{"formula": "(2×1)-reconstructed silicon (100) surface with one fluorine atom bonded to each dimer atom", "case": "one impact of a neutral 25 eV Xe atom, impinging along the normal, aimed 0.1 Å from the highest Si, with the line 0.59 Å from an F atom 1.5 Å over the top and 0.10 Å from an Si atom in the top level, surface at 0 K, depths below the host's highest atom (above it negative)", "xc": "r²SCAN molecular dynamics", "remark": "one trajectory, not a mean", "projectile depth at 1.3 fs [Å]": -5.09, "projectile depth at 11.6 fs [Å]": -4.47, "projectile depth at 22.4 fs [Å]": -3.82, "projectile depth at 33.6 fs [Å]": -3.17, "projectile depth at 36.1 fs [Å]": -3.05, "projectile depth at 46.2 fs [Å]": -2.56}